With PBEsol, we obtain for Cu2GeSe3 [Cm] a bulk modulus K of 69 GPa.

Calculations on ZnSc2CSn [P4/mmm] with BEEF-vdW yield a bulk modulus K of 96 GPa.

With HSE03, we obtain for LaCoZn6 [P4/mmm] (remark: not the ground state) a bulk modulus K of 66 GPa.

Calculations on Ag3Ge [P63/mmc] with PET-OMat-S (machine-learned potential) yield a bulk modulus K of 76 GPa.

Calculations on BaGe3O4 [P-62c] (lattice parameters set to BaSn3O4 values) with PBEsol yield a bulk modulus K of 16 GPa.

With HSE06, we obtain for pyrite-type IrS2 a bulk modulus K of 193 GPa.

With rVV10, we obtain for Zr3Se2Te4 [P-3m1] a bulk modulus K of 31 GPa.

With r2SCAN+rVV10, we obtain for NbWMoTe6 [P3m1] a bulk modulus K of 39 GPa.

Calculations on Ca4SnTe5 [I4/mmm] with PET-MAD-S 1.6 (machine-learned potential) yield a bulk modulus K of 41 GPa.

Calculations on Cr2CdC [R3m] (lattice parameters set to Cr2AlC values) with PBEsol yield a bulk modulus K of 287 GPa.

With r2SCAN, we obtain for TlYbSe2 [P63/mmc] a bulk modulus K of 45 GPa.

Calculations on Co2AgGe4 [R-3m] with PET-OMat-S (machine-learned potential) yield a bulk modulus K of 104 GPa.

With r2SCAN, we obtain for HfAl2F8 [C2/m] a bulk modulus K of 58 GPa.

With SevenNet-l3i5 (machine-learned potential), we obtain for Ag2CdSnS4 [Ama2] a bulk modulus K of 50 GPa.

Calculations on Cd2HgTe3 [P3m1] with PET-OMAD-S (machine-learned potential) yield a bulk modulus K of 40 GPa.

With PBEsol, we obtain for MnRhCoAl [F-43m] a bulk modulus K of 211 GPa.